Simulation summary

Crystal, Space group, Theory, Remark, Alloy formation enthalpy from the Pm parent compounds InNbS2Se2 and ScNbS2Se2 [meV per atom]
ScInNb2S4Se4, "Cm, No. 8", r²SCAN, doubtful: it includes the strain energy of another functional's geometry, 6.739